PZT 50/50 (Pb2ZrTiO6) (space group No. 25), -0.8% biaxial strain in the (001) plane; PBEsol; volume: 13.6 Å³ per atom